Task: estimate the r²SCAN result for C15 Ni₂Y.
Answer: formation enthalpy -0.37 eV/atom

Task: estimate the r²SCAN result for B₄C₅Ta₆Zr [P6̄m2].
Answer: average volume per atom 10.6 Å³ per atom